{"compound": "TaCuCs2Se4", "space_group": "No. 70", "method": "r2SCAN meta-GGA", "formation energy [eV per atom]": -1.18}
{"compound": "HgTi5B8", "space_group": "No. 47", "method": "r2SCAN meta-GGA", "plasma energy in r2SCAN [eV]": 2.56, "resistivity at 300 K of a square wire 8 nm wide in r2SCAN [μΩ cm]": 42.7, "phonon-limited resistivity at 77 K by Ziman's formula in r2SCAN [μΩ cm]": 1.67, "Drude lifetime of the electrons at 300 K in r2SCAN [fs]": 29.8, "rise of the phonon-limited resistivity with temperature at 300 K in r2SCAN [% per K]": 0.487, "ratio of the highest to the lowest resistivity by direction in r2SCAN": 2.14}
{"compound": "ReW2Ti3Si12", "space_group": "No. 21", "system": "gap: HSE06", "method": "r²SCAN, with independent particles", "thickness for an optical density of 3 at 193 nm [nm]": 29, "film's refractive index n at 193 nm": 2.26, "film's extinction coefficient k at 193 nm": 3.55}
{"compound": "LaNbO4", "space_group": "P21", "method": "r2SCAN meta-GGA", "electronic permittivity by r2SCAN": 4.97}
{"compound": "Tl2Sb2O(PO4)2", "space_group": "P-1", "system": "(001) surface", "method": "r2SCAN meta-GGA", "surface energy [J/m²]": 0.17}
{"compound": "PdMnMg", "space_group": "No. 129", "method": "r2SCAN meta-GGA", "energy above competing phases [meV/atom]": 30}
{"compound": "In3FeO6", "space_group": "No. 206", "method": "r²SCAN+U", "density [g/cm³]": 6.62, "energy above competing phases [meV/atom]": 38}
{"compound": "ordered Hf0.5Zr0.5Br4", "space_group": "No. 5", "method": "r²SCAN+rVV10", "formation energy [eV per atom]": -1.53}